Compound  Symmetry  Case  Theory  Remark  A_iso(²⁹Si) [MHz]  Anisotropic HF interaction constant b for ²⁹Si (defined by A∥ = a + 2b) [MHz]
alpha-quartz silica  P3₂21, #154  Mg_Si–Hᵢ center, charge 0, spin 1/2, about C1 symmetry, nucleus: Si with 4 O at 1.61 to 1.62 Å, 3.81 Å from the atom with the most spin  DD-PBE0 on HSE06 geometries  the isotropic part lacks core polarization  20.5  -1.11
diamond cubic silicon  Fd3̄m, #227  As_Si–Pt_Si center, charge 0, spin 1/2, about Cs symmetry, nucleus: Si with 1 Pt at 2.31 Å and 3 Si at 2.33 to 2.39 Å, 2.31 Å from the atom with the most spin  r2SCAN on HSE06 geometries  rough, as it's sensitive to the k-mesh; the isotropic part lacks core polarization  13.3  0.18
4H-SiC  P63mc  interstitial N next to interstitial O, 4H polytype, charge +2, spin 1/2, about Cs symmetry, nucleus: Si with 4 C at 1.86 to 1.97 Å, 2.81 Å from the atom with the most spin, mean of 2 alike  r2SCAN on HSE06 geometries  the isotropic part lacks core polarization  -45.9  -8.52
beta-Si3N4  P63/m  Au on Si's site, charge -2, spin 1/2, about C1 symmetry, nucleus: Si with 4 N at 1.66 to 1.75 Å, 3.17 Å from the atom with the most spin  r2SCAN on HSE06 geometries  the isotropic part lacks core polarization  13.4  -1.21